According to r2SCAN+rVV10, the ScS(100)/HfB12(100) interface has a work of separation (WoS) of 2.33 J m-2, a shortest nearest-neighbour distance across the interface of 2.05 Å and a CPD of -2.00 eV.